DFT results

Within r2SCAN meta-GGA, FeTe4Ti2 in C2/m is found to have an electronic DOS in a window of about ±0.2 eV centered on the Fermi energy of 0.686 states/eV per atom.